{"formula": "C10H8Cl2CoN2", "sg": "P-1", "xc": "r2SCAN+rVV10", "⟨V_Bader⟩(N) [Å³]": 12.5, "⟨V_Bader⟩(H) [Å³]": 6.0, "⟨V_Bader⟩(Co) [Å³]": 11.1, "⟨V_Bader⟩(C) [Å³]": 10.2, "⟨V_Bader⟩(Cl) [Å³]": 32.0}
{"formula": "Bi2MnPtO8", "sg": "Cmmm", "xc": "r2SCAN", "largest sphere-integrated spin magnetic moment [μB]": 2.94}
{"formula": "ScNiPd", "sg": "C2/m", "xc": "r2SCAN", "shortest Sc–Ni distance [Å]": 2.60, "shortest Ni–Pd distance [Å]": 2.72, "shortest Pd–Pd bond length [Å]": 2.73}
{"formula": "CoPtCrO6", "sg": "C2/c", "xc": "r2SCAN+U", "shortest Cr–O distance [Å]": 1.90, "shortest Pt–O distance [Å]": 1.97, "shortest Co–O distance [Å]": 2.00}